| Formula | Space group | System | Method | Remark | net magnetization [μB/atom] | observed |
|---|---|---|---|---|---|---|
| tetragonal N2TeU2 | I4/mmm | +3.6% shear strain between [100] and [001] | GGA-PBEsol | - | 0.8 | - |
| tetragonal KOS2V2 | P4/mmm | - | r2SCAN+SOC | - | 0.0 | - |
| triclinic AuMnNi4 | P-1 | - | HSE | not the ground state | 0.4 | - |
| tetragonal FeNi12Pt3 | P4/mmm | - | r²SCAN | - | 0.8 | - |
| monoclinic Ag2CuMn3 | Pm | - | GAM | - | 0.7 | - |
| CuCr2Te4 | Fd-3m | spins up-up-down-down | HSE12s | - | 0.0 | CuCr2Te4 (normal spinel, Fd-3m): saturation moment per atom 0.704 μB |
| triclinic AsCu2F8Sr | P-1 | - | HSE | - | 0.1 | - |
| monoclinic O7Si2VZr | C2 | spins alternating (010) planes | HSE | - | 0.0 | - |
| CoPtBr6 | C2/m | spins alternating (110) planes | B1WC | - | 0.0 | - |
| orthorhombic Au5Cr3 | Cmmm | +3% biaxial strain in the (001) plane, other dimensions held | GGA-PBEsol | not the ground state | 1.6 | - |
| Mn2Co4SiGe | P4/mmm | - | HSE | - | 1.3 | - |
| double perovskite La2LiO6Ru | - | -1% uniaxial strain along [100] | GGA-PBEsol | - | 0.3 | - |
| BaMn2Ge2 | I4/mmm | spins alternating (110) planes | vdW-DF2 | - | 0.0 | - |
| tetragonal Ba2RuSe6Sr | I4/m | - | GGA-PBEsol | - | 0.1 | - |
| cubic C2FeGaMn6 | Fm-3m | - | rMS-RPBEl | - | 1.7 | - |
| cubic B6Co21Mn2 | Fm-3m | +1.5% biaxial strain in the (001) plane | LDA | - | 0.7 | - |